First-principles data

* BaSr2S3 (Immm): r²SCAN+rVV10 (remark: without LO-TO splitting) highest phonon wavenumber at q = 0 (without LO–TO splitting) 227 cm⁻¹
* orthorhombic GeVO$_{4}$ (Cmmm, orthorhombic): r²SCAN+U one-dimensional rms displacement of Ge atoms at 0 K 0.033 Å, one-dimensional rms displacement of V atoms at 0 K 0.036 Å, one-dimensional rms displacement of O atoms at 0 K 0.050 Å
* inverse weberite MnGaF$_{5}$·2H$_{2}$O: r²SCAN+U square root of the a-axis mean-square displacement of F at 298 K 0.107 Å, F rms displacement from equilibrium along b, ⟨u_b²⟩^(1/2), at 298 K 0.129 Å, u$_{rms}$ of F along c at 298 K 0.134 Å
* CuHg2GaS4 (I-4), electrons: r²SCAN+SOC (remark: The undoped crystal's own electrons and holes change the coefficient by 10 μV/K or more up to 10¹⁸ per cm³ at 600 K and up to 10¹⁹ at 900 K, and the second set's often at heavier doping and lower temperature too. Those values hang on the gap, and on giving electrons and holes the same relaxation time. r2SCAN usually makes a gap too narrow. HSE06 gives these bands a gap of 0.97 eV) Seebeck coefficient α for a doping density of 1e+18/cm³ at 300 K -139 uV/K, Seebeck coefficient α for a doping density of 1e+19/cm³ at 300 K -54 uV/K
* LaCu2 (P6/mmm): r²SCAN average linear thermal expansion coefficient at 1000 K 12.9 10⁻⁶/K
* hexagonal Gd$_{3}$FeAlS$_{7}$ (P6$_{3}$, hexagonal): r²SCAN and HSE06 largest thickness-shear coupling k² 4.4 %, maximum effective transverse piezoelectric coefficient e$_{31}$,f 0.49 C/m2, maximum thin-film energy harvesting figure of merit 1.7 GPa
* orthorhombic SrNiC$_{2}$ (Amm2, orthorhombic), electrons: r²SCAN+SOC (remark: The undoped crystal's own electrons and holes change the coefficient by 10 μV/K or more up to 10¹⁹ per cm³ at 300 K, up to 10²⁰ at 600 K and up to 10²⁰ at 900 K, and the second set's often at heavier doping and lower temperature too. Those values hang on the gap, and on giving electrons and holes the same relaxation time. r2SCAN usually makes a gap too narrow. HSE06 gives these bands a gap of 0.51 eV) Seebeck coefficient α for a doping density of 1e+18/cm³ at 900 K -42 uV/K, Seebeck coefficient α for a doping density of 1e+19/cm³ at 900 K -48 uV/K, Seebeck coefficient α for a doping density of 1e+20/cm³ at 900 K -104 uV/K, Seebeck coefficient α for a doping density of 1e+21/cm³ at 900 K -150 uV/K
* orthorhombic BiGaSe$_{3}$ (Ama2, orthorhombic): r²SCAN+rVV10 and r²SCAN frequency of the most intense IR-active phonon 136 cm⁻¹, intensity of the strongest infrared line 266 km/mol, total integrated IR intensity 1239 km/mol, frequency of the highest polar LO mode 291 cm⁻¹
* ZnSc2O4 (Fd-3m): r²SCAN specific heat c at T = 300 K 0.623 J/g·K
* monoclinic Ge$_{3}$SeS$_{2}$ (P2$_{1}$/m, monoclinic), holes: r²SCAN+SOC (remark: The undoped crystal's own electrons and holes change the coefficient by 10 μV/K or more up to 10¹⁸ per cm³ at 600 K and up to 10¹⁹ at 900 K, and the second set's often at heavier doping and lower temperature too. Those values, of which some even have their sign reversed, hang on the gap, and on giving electrons and holes the same relaxation time. r2SCAN usually makes a gap too narrow. HSE06 gives these bands a gap of 0.88 eV) peak thermoelectric power factor per relaxation time at 600 K for a thermopower magnitude of 100 μV/K or more 13 ×10¹⁰ W/(m K² s)
* tetragonal Cu$_{2}$InBS$_{4}$ (I$\bar{4}$, tetragonal): r²SCAN hole Fröhlich mass 1.1 m0, Fröhlich-model mass m* of conduction electrons 0.23 m0
* double perovskite Sr$_{2}$YNbO$_{6}$: r²SCAN axial strain ε$_{a}$ (%) at a volume strain of 1% 0.32, Δb/b (%) per 1% ΔV/V 0.33, linear strain along c (%) per 1% increase in volume 0.33